Computed values

Compound & Space group & Functional & Remark & Result & measured \\
\hline
SrCa2Al2Ge2 & Immm & r²SCAN & metallic, and in good metals electrons carry most of the heat & electron thermal conductivity ke at 300 K (WF law) 16 W/m·K; Pugh ratio (K/G) 1.29; longitudinal speed of sound 5.47 km s⁻¹; shear sound velocity 3.38 km s⁻¹; mean sound velocity vm 3.72 km s⁻¹; Debye temperature θD 375 K; amorphous limit of the lattice thermal conductivity 0.78 W/m·K & - \\
SrIr2B2 & Fddd & r²SCAN & metallic, and in good metals electrons carry most of the heat & electron thermal conductivity ke at 300 K (WF law) 21 W/m·K; Pugh ratio (K/G) 2.45; longitudinal speed of sound 5.06 km s⁻¹; shear sound velocity 2.60 km s⁻¹; mean sound velocity vm 2.91 km s⁻¹; Debye temperature θD 350 K; amorphous limit of the lattice thermal conductivity 0.93 W/m·K & - \\
WRhPt & Imm2 & r²SCAN & metallic, and in good metals electrons carry most of the heat & electron thermal conductivity ke at 300 K (WF law) 61 W/m·K; Pugh ratio (K/G) 2.04; longitudinal speed of sound 5.34 km s⁻¹; shear sound velocity 2.91 km s⁻¹; mean sound velocity vm 3.24 km s⁻¹; Debye temperature θD 394 K; amorphous limit of the lattice thermal conductivity 1.0 W/m·K & - \\
Hf6N & P-31m & r²SCAN & metallic, and in good metals electrons carry most of the heat & electron thermal conductivity ke at 300 K (WF law) 8.7 W/m·K; Pugh ratio (K/G) 1.69; longitudinal speed of sound 4.26 km s⁻¹; shear sound velocity 2.45 km s⁻¹; mean sound velocity vm 2.72 km s⁻¹; Debye temperature θD 300 K; amorphous limit of the lattice thermal conductivity 0.70 W/m·K & - \\
tetragonal HfPt6Ga & P4/mmm, no. 123 & r²SCAN & metallic, and in good metals electrons carry most of the heat & electron thermal conductivity ke at 300 K (WF law) 24 W/m·K; Pugh ratio (K/G) 2.78; longitudinal speed of sound 4.34 km s⁻¹; shear sound velocity 2.14 km s⁻¹; mean sound velocity vm 2.40 km s⁻¹; Debye temperature θD 286 K; amorphous limit of the lattice thermal conductivity 0.77 W/m·K & - \\
NaCl-type scandium monosulphide & - & r²SCAN & metallic, and in good metals electrons carry most of the heat & electron thermal conductivity ke at 300 K (WF law) 22 W/m·K; Pugh ratio (K/G) 1.82; longitudinal speed of sound 7.16 km s⁻¹; shear sound velocity 4.03 km s⁻¹; mean sound velocity vm 4.49 km s⁻¹; Debye temperature θD 513 K; amorphous limit of the lattice thermal conductivity 1.2 W/m·K & - \\
HfNiRuZn & Pmmm & r²SCAN & metallic, and in good metals electrons carry most of the heat & electron thermal conductivity ke at 300 K (WF law) 56 W/m·K; Pugh ratio (K/G) 2.39; longitudinal speed of sound 4.96 km s⁻¹; shear sound velocity 2.57 km s⁻¹; mean sound velocity vm 2.88 km s⁻¹; Debye temperature θD 353 K; amorphous limit of the lattice thermal conductivity 0.96 W/m·K & - \\
orthorhombic Zr3ZnC & Cmcm, no. 63 & r²SCAN & metallic, and in good metals electrons carry most of the heat & electron thermal conductivity ke at 300 K (WF law) 12 W/m·K; Pugh ratio (K/G) 1.69; longitudinal speed of sound 5.95 km s⁻¹; shear sound velocity 3.42 km s⁻¹; mean sound velocity vm 3.80 km s⁻¹; Debye temperature θD 433 K; amorphous limit of the lattice thermal conductivity 1.0 W/m·K & - \\
hexagonal GaTi4N2S & P-6m2, no. 187 & r²SCAN & metallic, and in good metals electrons carry most of the heat & electron thermal conductivity ke at 300 K (WF law) 22 W/m·K; Pugh ratio (K/G) 1.48; longitudinal speed of sound 7.93 km s⁻¹; shear sound velocity 4.72 km s⁻¹; mean sound velocity vm 5.23 km s⁻¹; Debye temperature θD 670 K; amorphous limit of the lattice thermal conductivity 1.8 W/m·K & - \\
trigonal niobium hemicarbide (Nb2C) & P-3m1, no. 164 & r²SCAN & metallic, and in good metals electrons carry most of the heat & electron thermal conductivity ke at 300 K (WF law) 32 W/m·K; Pugh ratio (K/G) 2.32; longitudinal speed of sound 6.85 km s⁻¹; shear sound velocity 3.59 km s⁻¹; mean sound velocity vm 4.01 km s⁻¹; Debye temperature θD 494 K; amorphous limit of the lattice thermal conductivity 1.3 W/m·K & NbC0.5 (alloy, rhombic): Debye temperature 662 K (calorimetric) \\
tetragonal Fe4Ir2GaSi & P-4m2, no. 115 & r²SCAN & metallic, and in good metals electrons carry most of the heat & electronic thermal conductivity at 300 K from the Wiedemann–Franz law (PBEsol) 52 W/m·K; Pugh ratio (K/G) 3.55; longitudinal speed of sound 4.97 km s⁻¹; shear sound velocity 2.25 km s⁻¹; mean sound velocity vm 2.54 km s⁻¹; Debye temperature θD 325 K; amorphous limit of the lattice thermal conductivity 0.98 W/m·K & - \\
tetragonal MgPd2Pt & P4/mmm, no. 123 & r²SCAN & metallic, and in good metals electrons carry most of the heat & electron thermal conductivity ke at 300 K (WF law) 64 W/m·K; Pugh ratio (K/G) 3.29; longitudinal speed of sound 4.39 km s⁻¹; shear sound velocity 2.04 km s⁻¹; mean sound velocity vm 2.30 km s⁻¹; Debye temperature θD 277 K; amorphous limit of the lattice thermal conductivity 0.77 W/m·K & - \\